compound	symmetry	theory	volumetric mass density [g/cc]	formation energy ΔE_cp relative to the most competing phases [meV atom⁻¹]
Zn10Ni3O16	C2/m	r²SCAN+U	6.17	93